Simulation summary

| Compound | Symmetry | Method | Result |
|---|---|---|---|
| Li2ThBr6 | P-31m, No. 162 | r2SCAN+rVV10 | distance between the nearest lithium and bromine atoms 2.76 Å; distance between the nearest thorium and bromine atoms 2.84 Å |
| Co3PdSb8 | P2/m | r²SCAN | distance between the nearest cobalt and antimony atoms 2.49 Å; distance between the nearest palladium and antimony atoms 2.68 Å |
| CaPdZnGa | R3m, No. 160 | r²SCAN | distance between the nearest palladium and gallium atoms 2.52 Å; distance between the nearest palladium and zinc atoms 2.65 Å; distance between the nearest calcium and palladium atoms 2.91 Å |
| Sc3InO | Cm | r²SCAN | distance between the nearest scandium and oxygen atoms 1.99 Å; distance between the nearest scandium and indium atoms 3.13 Å |
| Ta3Nb4Mo4 | C2/m | r²SCAN | distance between the nearest niobium and molybdenum atoms 2.72 Å; distance between the nearest tantalum and molybdenum atoms 2.73 Å |
| Y2CoPt3Ga4 | P-4m2, No. 115 | r²SCAN | distance between the nearest cobalt and gallium atoms 2.45 Å; distance between the nearest platinum and gallium atoms 2.45 Å; distance between the nearest yttrium and gallium atoms 3.15 Å |
| KTlPuBr6 | P-31c, No. 163 | r2SCAN+rVV10 | distance between the nearest plutonium and bromine atoms 2.76 Å; distance between the nearest potassium and bromine atoms 3.25 Å; distance between the nearest thallium and bromine atoms 3.26 Å |
| Hf2ZrCo4As4 | Pm, No. 6 | r²SCAN | distance between the nearest cobalt and arsenic atoms 2.31 Å; distance between the nearest hafnium and arsenic atoms 2.64 Å; distance between the nearest hafnium and cobalt atoms 2.71 Å; distance between the nearest zirconium and cobalt atoms 2.73 Å |